CsBa2NiO4 (P4/mbm) by r2SCAN+U => ΔE_f -1.93 eV atom⁻¹
LiAlGeSi6As2 (P21/m, monoclinic) by Boltzmann equation in the hybrid HSE06 => wave-like tunneling fraction of κ_L at 300 K from the Boltzmann transport equation with HSE06 1.83 %, maximum-to-minimum directional phonon thermal conductivity ratio at 300 K from HSE06 7.7, smallest eigenvalue of the HSE06 κ_l tensor at 300 K 2.38 W m⁻¹ K⁻¹, mean relative phonon linewidth at 300 K (HSE06) 1.6 %, average κ_L at 300 K (HSE06, BTE) 11.62 W m⁻¹ K⁻¹
LiRu7Rh4 (P-6m2), pair: Rh Ru by a learned potential, in random cells that it relaxed and DFT didn't => MLIP ordering energy (MLIP-relaxed cells, no DFT relaxation) 49 meV atom⁻¹
InGeTe2 (P21/c), (140) surface by r2SCAN+rVV10 (remark: perhaps lowered by a distortion) => surface energy σ 0.27 J m-2
(10-17) yttrium orthoborate surface (R-3c, rhombohedral) by r2SCAN meta-GGA => surface energy σ 1.11 J m-2
BeAlAsTe (P63mc, hexagonal) by r2SCAN meta-GGA => volume 22.8 Å3/atom
Ni2PdSn4 (C2/m) by r2SCAN meta-GGA => G 49 GPa, Young's modulus of elasticity 129 GPa
CuSbSe (Pbcn) by r2SCAN+rVV10 => G 24 GPa, Young's modulus of elasticity 63 GPa
Ir3Ga2S2 (R-3m, rhombohedral) by r2SCAN+rVV10, with independent particles => film extinction coefficient at 193 nm 1.97, film refractive index at 193 nm 1.71, absorber thickness for OD = 3 at λ = 193 nm 55 nm
Zr12O23 (P1, triclinic) by r2SCAN meta-GGA => crystal density 5.74 g/cm³, energy relative to competing phases 30 meV atom⁻¹, E_coh 7.48 eV atom⁻¹
CaBiAlTiO6 (Pc), (001) surface by r2SCAN meta-GGA (remark: may be polar) => surface energy σ 1.25 J m-2
SrAlGeBO6 (P21/c, monoclinic) by r2SCAN meta-GGA => volume 10.3 Å3/atom
Mg3Al3N5 (R3m, rhombohedral) by r2SCAN meta-GGA => hydrostatic piezoelectric charge coefficient 1.4 pC/N, lowest eigenvalue of the piezoelectric strain tensor d_3jk (field along polar axis 3) -1.1 pC/N, largest shear piezoelectric strain constant 4.0 pC/N, max. thickness-shear k² 1.9 %
SnTa2Se4 (R-3m, rhombohedral) by r2SCAN, from the Fermi surface => average plasma frequency (r2SCAN) 3.54 eV
Be2Al2CSeS2 (P-4m2, tetragonal) by HSE06 hybrid DFT => theoretical smallest direct gap 3.04 eV
CsSbTe (P21/m), (001) surface by DFT (PBEsol) => surface energy σ 0.07 J m-2
LaCu4P3 (P4/nmm) by r2SCAN meta-GGA => magnetic moment per atom 0.00 μ_B/atom
Co3Si4O10Cl2 (P-1) by r2SCAN+U+rVV10 => ΔE_f -2.38 eV atom⁻¹
rubidium orthophosphate (Pnma, orthorhombic) by r2SCAN meta-GGA => magnetic moment per atom 0.00 μ_B/atom
indium(III) tungstate (Pm, monoclinic) by r2SCAN meta-GGA => magnetic moment per atom 0.00 μ_B/atom
Bi3NbO7 (C2221, orthorhombic) by HSE06 hybrid DFT => theoretical band-gap energy 3.09 eV
Ba10Ge7O3 (P-6m2, hexagonal) by r2SCAN, from the optical spectrum => plasma frequency of the Drude term 1.15 eV
Cs2TlInSb2 (C2/c, monoclinic) by r2SCAN+rVV10 => crystal density 5.70 g/cm³, energy relative to competing phases -5 meV atom⁻¹, E_coh 2.50 eV atom⁻¹
Rh2MnGa (Fm-3m, cubic) by r2SCAN meta-GGA => magnetic moment per atom 0.00 μ_B/atom